r2SCAN+rVV10 predicts that the (31-1) La6FeTl2 surface (C2/m, monoclinic) (treated as non-magnetic) (remark: perhaps lowered by a distortion) has a surface energy of 0.9 J/m².
r2SCAN gives the (201) ordered Ta0.25Nb0.75C surface (Cmmm, orthorhombic) a work function of 3.6 eV.
Boltzmann transport with scattering in proportion to the density of states (r2SCAN's bands fitted to HSE06's, with spin-orbit coupling) gives Bi4SnTe7 (P-3m1, trigonal) (temperature: 600, bands: hse06) a Seebeck coefficient without doping at 600 K, with scattering in proportion to the density of states of 52 μV/K.
r2SCAN predicts that CaZnSi3O8 (P-1) has an energy of formation of -2.9 eV per atom.
r2SCAN's bands fitted to HSE06's (with spin-orbit coupling) predicts that K2Mg2Si2O7 (P-31m) has a band gap of the bands used, in HSE06 with spin-orbit coupling of 7.08 eV.
r2SCAN predicts that CoPt3Bi8 (P2/m, monoclinic) has a phonon-limited resistivity at 300 K along the best direction in r2SCAN of 16.35 μΩ cm.
r2SCAN predicts that Zr2TiRh3 (Immm, orthorhombic) has a density of 8.79 g/cm³, an energy above competing phases of -5 meV/atom, a cohesive energy of 6.28 eV/atom and a states at Fermi level of 0.39 per eV per atom.
r2SCAN predicts that Bi3ScS6 (R-3) has a lattice thermal conductivity along a at 300 K by the Boltzmann equation in r2SCAN of 1.20 W/(m K), a lattice thermal conductivity along b at 300 K by the Boltzmann equation in r2SCAN of 1.20 W/(m K), a lattice thermal conductivity along c at 300 K by the Boltzmann equation in r2SCAN of 1.08 W/(m K), a free path beyond which half of the heat is carried at 300 K by the Boltzmann equation in r2SCAN of 38.1 nm, a mean lattice thermal conductivity with one isotope of each element at 300 K by the Boltzmann equation in r2SCAN of 1.16 W/(m K) and a share of the heat-carrying phonons' scattering that is by four-phonon collisions at 300 K by the Boltzmann equation in r2SCAN of 12.2 %.
r2SCAN+rVV10 gives pyrite-type GeN2 (Pa-3) a net moment of 0.0 μB per atom.
r2SCAN gives Y5GaSn2 (I4/mcm) a ratio of the second-greatest to the greatest of the three principal plasma energies of 0.53, a share of sunlight that a flat surface absorbs of 53 %, a transmittance of daylight through a film 200 nm thick of 0.00 %, a plasmonic quality −ε1/ε2 at 555 nm of 0.00, a reflectance at 555 nm of 48 % and a contrast of the reflectance between polarisations at 555 nm of 2 points.
HSE06 gives ZrGe7O16 (Immm) a calculated band gap of 3.8 eV.
r2SCAN with spin-orbit coupling gives As3Se2S (P-3m1, trigonal) an inversion energy by r2SCAN (negative if inverted) of -0.14 eV.